Simulation summary

Compound	Symmetry	Case	Functional	Remark	Result
asymmetric 61.9° grain boundary (1 -5 5)/(-7 -1 1) (Σ17) in bcc Ta	-	-	PBEsol + Landauer transport	the same calculation in r2SCAN missed its lab check; may depend on the cell's size; may not be converged	specific resistance 0.711 fΩ m²; mean electron reflection probability (incident from the (1 -5 5) grain) 55.3 %; mean electron reflection probability (incident from the (-7 -1 1) grain) 56.5 %; Landauer conductance per area 0.7861 ×10¹⁵ S/m²
MgO	-	substitutional carbon impurity at the oxygen site, net spin 2 μB at charge 0 and 1 μB at charge -1	HSE06 + one-dimensional multiphonon theory	the carrier changes its orbital on the way; from an extrapolated curve; other routes probably dominate; such values missed their lab check badly, and real capture can be far faster	direct multiphonon capture cross-section at 300 K (hole capture at charge -1) 4.3e-24 cm²; direct multiphonon capture cross-section at 150 K (hole capture at charge -1) 1.8e-24 cm²; direct multiphonon capture cross-section at 450 K (hole capture at charge -1) 3e-23 cm²; direct multiphonon capture coefficient at 300 K (hole capture at charge -1) 3.3e-17 cm³/s; activation energy of the capture cross-section near 300 K (hole capture at charge -1) 0.09 eV
2H-WS₂	-	substitutional nitrogen impurity at the sulfur site, 2H polytype, at the measured lattice, charge 0, C3v symmetry, local vibrational mode: the 3rd highest of 3, mostly of atoms other than the defect's N, in a phonon gap	HSE06	its lab check passed, but had no case like this	harmonic wavenumber 200 cm-1
(101) surface of α-cristobalite SiO₂ with 4.9 Q³ silanols per nm²	-	reaction O-WF5* + AcOH → O-WF4(OAc)* + HF (co-reactant's ligand exchange; following O-H* + WF6 → O-WF5* + HF; the grafted W is bonded to one O of the surface), 1.63 nm² cell	transition-state theory on HSE06-D3(BJ)//r²SCAN+rVV10	r2SCAN+rVV10 missed its lab check on barriers; a lower path may exist	log10 of the rate of crossing the barrier in s⁻¹ (from the gas at 1 Torr, per free site, 100 °C) -3.6; log10 of the rate of crossing the barrier in s⁻¹ (from the gas at 1 Torr, per free site, 200 °C) -3.0; log10 of the rate of crossing the barrier in s⁻¹ (from the gas at 1 Torr, per free site, 300 °C) -2.6; log10 of the rate of crossing the barrier in s⁻¹ (from the gas at 1 Torr, per free site, 400 °C) -2.3; log10 of the rate constant of crossing the barrier in s⁻¹ (from the adsorbed state, 100 °C) -3.6; log10 of the rate constant of crossing the barrier in s⁻¹ (from the adsorbed state, 200 °C) -0.5
TiSi₂	Fddd, no. 70	substrate-free layer, 1.24 nm thick, parallel to the (010) plane, with a the shortest axis and c the longest, 18 atomic layers, both faces Si-terminated and cut 0.72 Å above the next Ti layer, with 4.9 F atoms/nm² adsorbed in an ordered layer on the top face, 300 K, current along [100]	PBEsol on rescaled r²SCAN geometries	not checked against measurements	ballistic conductance per width (Fermi level shifted by -0.2 eV) 8.15 G₀/nm; ballistic conductance per width (Fermi level shifted by -0.1 eV) 7.91 G₀/nm; ballistic conductance per width (Fermi level shifted by +0.1 eV) 6.20 G₀/nm; ballistic conductance per width (Fermi level shifted by +0.2 eV) 5.61 G₀/nm
rocksalt-structured Zn₀.₆₇Mg₀.₃₃O with substitutional Ge (4.17% of cation sites) and charge-compensating cation vacancies (4.17% of cation sites)	-	stress-free, one quasi-random Zn28Mg16Ge2O48 cell	r²SCAN+rVV10	-	mean Bader charge of Zn 1.33 e; mean Bader charge of Mg 1.75 e; mean Bader charge of Ge 2.48 e; mean Bader charge of O -1.46 e
α-Al₂O₃	-	complex formed by a substitutional silicon impurity at the aluminum site and an oxygen interstitial, charge -1, C1 symmetry, local vibrational mode: the 2nd highest of 2, mostly of atoms other than the defect's Si and O	HSE06 at r²SCAN's lattice	its lab check passed, but had no case like this	harmonic wavenumber (80-site cell, one k-point) 966 cm-1
BN	F-43m	Ti on B's site, in its lowest form at each charge	r2SCAN	not checked against measurements	transition level above valence band (0/-1) 4.80 eV; pressure coefficient of the transition level's height above the valence band (0/-1) 7 meV/GPa; pressure coefficient of the transition level's depth below the conduction band (0/-1) -4 meV/GPa
the aqueous cleavage of the Ge-Si bond of GeH2F-SiH3 (a cluster model of SiGe) by water	-	3 further explicit waters, in pure water, direct path with no adduct	B3LYP-D4/C-PCM	this method missed its lab check; ωB97M-V's barriers for Ge and SiGe are far above those from measured etch rates	Gibbs energy rise at 25 °C (between the two points that set ωB97M-V's barrier) 177.0 kJ/mol
GaAs	-	complex formed by a substitutional beryllium impurity at the gallium site and an arsenic vacancy, charge 0	r2SCAN	the vacancy's electrons may be shared out unevenly	Bader charge of As (mean over 2 atoms 4.3 Å from the defect's centre) -0.66 e; Bader charge of Ga (mean over 3 atoms 4.8 Å from the defect's centre) 0.66 e
amorphous InGaZnO₄ with a low mass density of 5.24 g cm⁻³	-	Zn atom (bonded to 4 O; 2.46 Å from the defect) at an O vacancy with one H 4.2 Å away (charge -1; as H on metal; the missing O was bonded to 2 In and 1 Zn; the metals nearest to the vacant site are In at 1.6 Å, In at 1.8 Å, Zn at 2.2 Å, Zn at 2.6 Å and In at 3.4 Å)	r2SCAN	not checked against measurements; a learned potential made the glass; metals trap two of the electrons, and in HSE06 such forms are almost never as stable as charge +1; without the cell's charged background, about 0.2 eV higher per unit of positive charge; with the core hole its sign may differ	initial-state Zn 1s binding-energy shift (relative to its element's mean in the defect-free film) -0.05 eV; initial-state Zn 1s binding-energy shift (relative to the same atom without the defect) 0.34 eV
amorphous In-Ga-Zn oxide (In:Ga:Zn = 1:3:6)	-	Zn atom (neighbours O at 1.88, 1.90, 1.92 and 2.21 Å; nearest metal Zn at 2.94 Å; 2.33 Å from the defect) at interstitial H (charge +1; as a hydroxyl; nearest metals Zn at 2.3 Å, Ga at 2.5 Å, Ga at 2.6 Å, Zn at 2.7 Å and Ga at 3.1 Å)	HSE06 ΔSCF on r²SCAN geometries	not checked against measurements; a learned potential made the glass; without the cell's charged background, about 0.2 eV higher per unit of positive charge	core-level Zn 2p binding-energy shift (relative to its element's mean in the defect-free film) 0.18 eV
an O vacancy with added H near the interface of amorphous Al2O3 on amorphous SiO2	-	1.2 Å into the amorphous Al2O3 from interface 2	HSE06	one site in one model; the passivant doesn't stay bonded at the defect; includes a wider rearrangement of the stack; an unsure charge correction; this method missed its lab check	transition level above valence band of amorphous Al2O3 (+3/+1) 2.36 eV
Ge-H bond cleavage of cluster GeH₂(SiH₃)-H (SiGe model) by HF₂⁻(aq) with NH₄⁺(aq)	-	3 further explicit waters, etchant at 1 mol/L, its parts already together, direct path with no adduct	ωB97M-V/C-PCM//B3LYP-D4	this method missed its lab check; ωB97M-V's barriers for Ge and SiGe are far above those from measured etch rates	Gibbs energy barrier at 25 °C (largest rise from the reactants or any minimum reached first) 134.2 kJ/mol; log10 of the Eyring rate per bond in s⁻¹ (25 °C, 1 mol/L of preassociated etchant) -10.7
surface reaction Al(CH₃CH(CH₂)CH₃)2(ads) + RuF₅(ads) → Al(CH₃CH(CH₂)CH₃)2F(ads) + RuF₄(ads) on Al/Ru-terminated RuAl(110)	-	-	rev-vdW-DF2	-	Ru-F distance in the transition state (breaking bond) 2.33 Å; Al-F distance in the transition state (forming bond) 2.53 Å; magnitude of the transition state's imaginary frequency (rigid slab) 122 cm-1; net Bader charge on the adsorbate in the transition state -1.80 e; zero-point correction to the forward barrier -0.03 eV
amorphous In-Zn mixed oxide with a molar In-to-Zn ratio of 5:1	-	In atom (bonded to 5 O at 2.07 to 2.20 Å), defect-free, quenched sample 6	r²SCAN with semicore states	such values missed their lab check, which had only other elements; a learned potential made the glass	quadrupole coupling C_Q of ¹¹⁵In -149 MHz